the AuScY₂ (1 0 0) surface (space group #44) (film 5.4 angstroms in thickness) was studied in DFT (r2SCAN), where its mean nearest-neighbour distance equals 2.926 Å, its vertical distance between the film's topmost and bottommost nuclei equals 3.745 Å and its smallest interatomic separation equals 2.652 Å.
the NiPdSn₄ (0 0 1) surface (space group #14) (film 10.2 angstroms in thickness) was studied in DFT (r2SCAN), where its mean nearest-neighbour distance equals 2.661 Å, its vertical distance between the film's topmost and bottommost nuclei equals 8.820 Å and its smallest interatomic separation equals 2.578 Å.
the As₂Au₄Ba (1 0 0) surface (space group #12) (film 12.0 angstroms in thickness) was studied in DFT (r2SCAN), where its mean nearest-neighbour distance equals 2.595 Å, its vertical distance between the film's topmost and bottommost nuclei equals 11.06 Å and its smallest interatomic separation equals 2.402 Å.
the B₂Ir₂Tb (1 0 0) surface (space group #70) (film 8.7 angstroms in thickness) was studied in DFT (PBEsol), where its mean nearest-neighbour distance equals 2.193 Å, its vertical distance between the film's topmost and bottommost nuclei equals 7.064 Å and its smallest interatomic separation equals 1.980 Å.
the CoNi₃Pd₃ (0 1 0) surface (space group #44) (film 8.9 angstroms in thickness) was studied in DFT (PBEsol), where its mean nearest-neighbour distance equals 2.471 Å, its vertical distance between the film's topmost and bottommost nuclei equals 7.376 Å and its smallest interatomic separation equals 2.334 Å.
the CuIr (1 0 0) surface (space group #12) (film 10.7 angstroms in thickness) was studied in DFT (r2SCAN), where its mean nearest-neighbour distance equals 2.564 Å, its vertical distance between the film's topmost and bottommost nuclei equals 8.717 Å and its smallest interatomic separation equals 2.535 Å.
the stannite CuInS₄Zn₂ (1 0 0) surface (film 5.4 angstroms in thickness) was studied in DFT (r2SCAN), where its mean nearest-neighbour distance equals 2.277 Å, its vertical distance between the film's topmost and bottommost nuclei equals 5.032 Å and its smallest interatomic separation equals 2.173 Å.
Within DFT (PBEsol), a (100)-cut slab of MgSbZr (roughly 11 angstroms thick, using the ordered phase's crystallographic axes, outermost magnesium atoms replaced by zinc) is found to have a mean nearest-neighbour distance of 2.923 Å, a thickness between the outermost atoms of 8.825 Å and a distance from a substituent to the closest unsubstituted atom of the slab of 2.903 Å.
Within DFT (r2SCAN), the GeMn₂Ta (1 1 0) surface (space group #225) (film 6.2 angstroms in thickness) is found to have a mean nearest-neighbour distance of 2.616 Å, a vertical distance between the film's topmost and bottommost nuclei of 4.434 Å and a smallest interatomic separation of 2.558 Å.
the La₄N₂O₃ (0 1 0) surface (space group #12) (film 5.5 angstroms in thickness) was studied in hybrid DFT (HSE06), where its mean nearest-neighbour distance equals 2.280 Å, its vertical distance between the film's topmost and bottommost nuclei equals 3.624 Å and its smallest interatomic separation equals 2.183 Å.
the GaNi₂V (1 1 0) surface (space group #123) (film 7.4 angstroms in thickness) was studied in DFT (r2SCAN), where its mean nearest-neighbour distance equals 2.415 Å, its vertical distance between the film's topmost and bottommost nuclei equals 6.213 Å and its smallest interatomic separation equals 2.349 Å.
The (100) surface of Ti4N3 (space group I4/mmm) (8.4 Å film) was studied in DFT (r2SCAN), where its mean nearest-neighbour distance equals 2.036 Å, its vertical distance between the film's topmost and bottommost nuclei equals 6.530 Å and its smallest interatomic separation equals 1.982 Å.
A (101) film of NiCuIn4 (about 7 Å thick ({111} on the underlying cubic axes), with Au for the outermost In) was studied in DFT (PBEsol), where its mean nearest-neighbour distance equals 2.549 Å, its thickness between the outermost atoms equals 4.237 Å and its distance from a substituent to the closest unsubstituted atom of the slab equals 2.529 Å.
Within hybrid DFT (HSE06), the (101) surface of BaBe2N2 (space group I4/mcm) (9.3 Å film) is found to have a mean nearest-neighbour distance of 1.803 Å, a vertical distance between the film's topmost and bottommost nuclei of 7.346 Å and a smallest interatomic separation of 1.488 Å.
the TcV (1 1 0) surface (space group #221) (film 4.2 angstroms in thickness) was studied in DFT (r2SCAN), where its mean nearest-neighbour distance equals 2.437 Å, its vertical distance between the film's topmost and bottommost nuclei equals 1.942 Å and its smallest interatomic separation equals 2.437 Å.
the LaOPZn (1 0 0) surface (space group #129) (film 8.0 angstroms in thickness) was studied in hybrid DFT (HSE06), where its mean nearest-neighbour distance equals 2.329 Å, its vertical distance between the film's topmost and bottommost nuclei equals 6.032 Å and its smallest interatomic separation equals 2.234 Å.